[r2SCAN] rhombohedral Pd3SbO8 (R-3m, no. 166), neutral Sb antisite on the Pd site (Sb_Pd), 24-atom supercell, elemental reference states: defect formation enthalpy ΔHf = -2.65 eV
[PBEsol] orthorhombic Ga3BP4 (Amm2, no. 38), neutral B interstitial (B_i), 32-atom supercell, elemental reference states: defect formation enthalpy ΔHf = 1.58 eV
[r2SCAN] monoclinic MoTa4Se10 (Cm, no. 8), neutral vacant Ta site (Va_Ta) (site 1 of 4), 45-atom supercell, elemental reference states (remark: doubtful: it includes the strain energy of another functional's geometry): defect formation enthalpy ΔHf = 4.47 eV
[PBEsol] In3Al3P4Sb2 (P1), neutral O interstitial, 24-atom cell, from the pure elements: defect formation enthalpy ΔHf = -1.81 eV
[r2SCAN] Ga3BAs4 (P3m1), neutral H interstitial, 32-atom cell, from the pure elements: defect formation enthalpy ΔHf = 0.24 eV
[LDA] rhombohedral Zn2Cd3MgO6 (R3, no. 146), neutral vacant Cd site (Va_Cd), 24-atom supercell, elemental reference states (remark: doubtful: it includes the strain energy of another functional's geometry): defect formation enthalpy ΔHf = 5.31 eV
[r2SCAN] orthorhombic Au3Nb13 (Amm2, no. 38), neutral vacant Au site (Va_Au) (next to 3 Au and 11 Nb), Nb-rich limit, 32-atom supercell: defect formation enthalpy ΔHf = 2.25 eV
[LAK] trigonal AlZnMg (P31m, no. 157), neutral Al antisite on the Zn site (Al_Zn) (next to 3 Al and 6 Mg), 27-atom supercell, elemental reference states (remark: doubtful: it includes the strain energy of another functional's geometry): defect formation enthalpy ΔHf = 0.24 eV
[HSE06] Ca3Pd2 (R-3), neutral Ca-on-Pd antisite, 30-atom cell, Pd-rich (remark: doubtful: it includes the strain energy of another functional's geometry): defect formation enthalpy ΔHf = 4.44 eV
[LDA] rhombohedral TiKS2 (R3m, no. 160), neutral vacant K site (Va_K), 28-atom supercell, elemental reference states (remark: doubtful: it includes the strain energy of another functional's geometry): defect formation enthalpy ΔHf = 1.06 eV
[HSE06] monoclinic InAgMg2S4 (Cm, no. 8), neutral vacant Mg site (Va_Mg) (site 2 of 2), 32-atom supercell, elemental reference states (remark: doubtful: it includes the strain energy of another functional's geometry): defect formation enthalpy ΔHf = 5.76 eV
[PBEsol] tetragonal URb2O4 (I4/mmm, no. 139), neutral vacant U site (Va_U), 35-atom supercell, elemental reference states: defect formation enthalpy ΔHf = 20.55 eV